First-principles data

the reaction Ir(CH2CHCHCH2)(Cp)* → Ir(Cp)* + CH2CHCHCH2* on Ir(111) precovered with 1.9 (Cp) per nm² (slab area 1.61 × 10⁻¹⁴ cm² per cell) was studied in optB88-vdW//rev-vdW-DF2 (remark: the same calculation in rev-vdW-DF2 missed its lab check on clean surfaces' barriers; the layer has a lower arrangement that the search missed; DFT didn't follow the whole path; it binds differently on the clean surface; the clean surface's value is doubtful), where its transition-state destabilization relative to the clean surface, both energies referenced to the gas (positive = less stable) equals 0.59 eV.

the reaction NH3* + F* → NH2* + HF* on Ru(0001) precovered with 11.8 F per nm² (1.02 nm² cell) was studied in rev-vdW-DF2 (remark: this method missed its lab check on clean surfaces' barriers; it binds differently on the clean surface), where its transition-state destabilization relative to the clean surface, both energies referenced to the gas (positive = less stable) equals 0.73 eV.

Within r2SCAN+rVV10//rev-vdW-DF2, N₂H₄* → 2 NH₂* on Cp-precovered Rh(111) (1.9 Cp/nm²) (slab cell with a surface area of 1.57 nm²) (remark: the same calculation in rev-vdW-DF2 missed its lab check on clean surfaces' barriers; the slab's lower magnetic state isn't used; the clean surface's cell may differ in width) is found to have a transition-state destabilization relative to the clean surface, both energies referenced to the gas (positive = less stable) of 0.39 eV.